Computed values

Within HSE06 on r²SCAN geometries, gallium antimonide (GaSb) in F-43m (in uniaxial strain normal to (111), lateral lattice held) (remark: not checked against measurements) is found to have a theoretical strength in uniaxial strain estimated at the r2SCAN peak-stress strain of 9.69 GPa.

titanium aluminide (TiAl) in P4/mmm (L10 structure, in uniaxial strain normal to (001), lateral lattice held) was studied in r2SCAN (remark: not checked against measurements; run without spin, though a magnetic state lies lower at the highest stress; in r2SCAN an instability sets in before the peak), where its theoretical strength σth without Poisson contraction (uniaxial strain, first Cauchy stress peak) equals 29.0 GPa, its engineering tensile strain at peak stress equals 36 % and its ideal strength divided by the uniaxial-strain modulus equals 0.157.

Within RPBE, cadmium telluride (CdTe) in F-43m (in uniaxial strain normal to (100), lateral lattice held) (remark: not checked against measurements; in r2SCAN an instability sets in before the peak) is found to have a theoretical strength σth without Poisson contraction (uniaxial strain, first Cauchy stress peak) of 8.76 GPa and an engineering tensile strain at peak stress of 45 %.